| Compound | Space group | Functional | Result |
|---|---|---|---|
| Gd5Pt2In4 | No. 55 | r2SCAN | magnetic moment 0.73 μ_B/atom |
| CaYSe2F | No. 129 | r2SCAN | Bader volume averaged over Ca sites 13.1 Å³; Bader volume averaged over Y sites 15.5 Å³; Bader volume averaged over Se sites 36.0 Å³; Bader volume averaged over F sites 13.3 Å³ |
| BaAg2SiTe2Se2 | No. 5 | r2SCAN+rVV10 | C11 41.2 GPa; C12 23.6 GPa; C13 14.5 GPa; C22 81.7 GPa; C23 37.6 GPa; C33 51.1 GPa |
| lead fluoroberyllate | No. 141 | r2SCAN | nearest-neighbour Be–F distance 1.56 Å; nearest-neighbour Pb–F distance 2.52 Å |
| Te2Se | P-3m1 | r2SCAN+rVV10 | formation energy 0.06 eV atom⁻¹ |
| 6H-perovskite Ba3MgRu2O9 | - | r2SCAN | C11 213 GPa; C12 74.8 GPa; C13 65.0 GPa; C33 226 GPa; C44 49.0 GPa |
| SrGdCuTe3 | Cmcm | r2SCAN+rVV10 | occupied Te 5s band center relative to the valence band maximum -10.99 eV; 5p-projected electron count per Te site in the occupied bands 4.9; occupied Te 5p band center relative to the valence band maximum -2.57 eV |
| LiTlHgTe2 | No. 12 | r2SCAN+rVV10 shifted to the HSE06 gap | refractive index (589 nm, nearly ⊥ bc plane) 3.46; 589 nm refractive index for polarization 4° off the c-axis 3.96; RI at 589 nm (along b) 4.50 |
| Li4I3Br | Pmn21 | r2SCAN+rVV10 | Bader volume averaged over Li sites 4.1 Å³; Bader volume averaged over I sites 58.2 Å³; Bader volume averaged over Br sites 47.5 Å³ |
| Ra2MgRuO6 | No. 225 | r2SCAN | DOS at the Fermi level (SOC included) 0.47 per eV per atom |
| Sr6Ca2Mg | No. 136 | r2SCAN | Bader volume averaged over Sr sites 36.9 Å³; Bader volume averaged over Ca sites 74.1 Å³; Bader volume averaged over Mg sites 71.4 Å³ |
| LaSnOS2 | No. 129 | HSE06 | calculated energy band gap 0.00 eV |
| LaCuZn | No. 187 | r2SCAN | resistivity × MFP, worst axis 17.8 ×10⁻¹⁶ Ω m² |
| YMg | No. 65 | r2SCAN | resistivity × MFP, worst axis 60.3 ×10⁻¹⁶ Ω m² |
| CoPd2Au | No. 123 | r2SCAN | Co atomic magnetic moment μ(Co) 2.25 Bohr magnetons; Pd atomic magnetic moment μ(Pd) 0.26 Bohr magnetons |
| RhIr2 | No. 164 | r2SCAN | ε′(633 nm) -28; imaginary permittivity ε″ at 633 nm 38 |
| Mg3Ga | No. 221 | r2SCAN | Bader partial charge averaged over Mg sites 1.19 e; Bader partial charge averaged over Ga sites -3.58 e |
| Rb3TlF7 | No. 8 | HSE06 | calculated spin-resolved band gap (one channel) 5.93 eV |
| cobalt phosphoselenide | No. 61 | r2SCAN | 3d-projected electron count per Co site in the occupied bands 7.9; occupied Co 3d band center relative to the valence band maximum -1.82 eV; 3p-projected electron count per P site in the occupied bands 3.4; occupied P 3p band center relative to the valence band maximum -3.86 eV; 4p-projected electron count per Se site in the occupied bands 4.3; occupied Se 4p band center relative to the valence band maximum -4.05 eV |
| Pd4Ag3Au4 | No. 71 | r2SCAN | 4d-projected electron count per Pd site in the occupied bands 9.4; barycentre of the filled part of the Pd 4d band referenced to the Fermi energy -2.07 eV; 4d-projected electron count per Ag site in the occupied bands 9.9; barycentre of the filled part of the Ag 4d band referenced to the Fermi energy -4.39 eV; 5d-projected electron count per Au site in the occupied bands 9.8; barycentre of the filled part of the Au 5d band referenced to the Fermi energy -4.06 eV |
| YTa3O9 | No. 1 | r2SCAN shifted to the HSE06 gap | index of refraction at 589 nm along a principal axis tilted 46° from b 2.11; refractive index at 589 nm for light polarized at 22° to a 2.12; 589 nm refractive index for polarization 17° off the c-axis 2.13 |
| ZrNi4Ga2Al | No. 166 | r2SCAN | Bader volume averaged over Zr sites 13.8 Å³; Bader volume averaged over Ni sites 14.9 Å³; Bader volume averaged over Ga sites 13.3 Å³; Bader volume averaged over Al sites 5.7 Å³ |
| Lu2SeS2 | No. 71 | r2SCAN+rVV10 | electron density-of-states effective mass 0.49 m_e; effective density of states in the conduction band at 300 K 8.7e+18 per cm³; energy separation to the next conduction band 1.34 eV; hole effective mass 0.60 m_e; hole density-of-states effective mass 1.0 m_e; 300 K effective density of valence-band states N_V 2.5e+19 per cm³ |
| K3Bi2PuSe6 | C2/m | r2SCAN+rVV10 | Bader volume averaged over K sites 21.5 Å³; Bader volume averaged over Bi sites 23.9 Å³; Bader volume averaged over Pu sites 22.1 Å³; Bader volume averaged over Se sites 37.7 Å³ |